We ran PBEsol on SnPb₄SeTe₂S₂ in Imm2 (remark: doubtful: it includes the strain energy of another functional's geometry) and found that its ΔE_mix vs. Imm2 Pb₄SnSeTe₄ and Imm2 Pb₄SnSeS₄ is 39.40 meV per atom.